- free-standing Hf0.5Zr0.5O2 slab (parent phase: polar orthorhombic Pca21, orientation: (100), cation layers: 6), polar axis c, Hf and Zr in alternate planes, 1×2 cell, bare, doped with 1 Ta for Hf and 1 N for O per 51 Å² cell, dopants in the outermost cation layer at the face with the lower vacuum level before doping: r2SCAN+rVV10 (remark: not checked against measurements; the doped film is only metastable) shortest distance from Ta to N 1.91 Å, mean change in the bond vectors far from the dopants 0.01 Å